Computed values

PBEsol on HSE06 geometries gives a tungsten-on-hafnium substitution in polar orthorhombic HfO2 in Pca21 (charge 0, spin 1, about C1 symmetry, nucleus: Hf with 7 O at 2.03 to 2.25 Å, 3.48 Å from the atom with the most spin) (remark: hardly checked against measurements for such a metal; the electron may be partly the host's own; the isotropic part lacks core polarization) a ¹⁷⁷Hf isotropic hyperfine parameter a_iso of 8.19 MHz and a ¹⁷⁷Hf dipolar HFC A_dip (A∥ = A_iso + 2A_dip) of 0.36 MHz.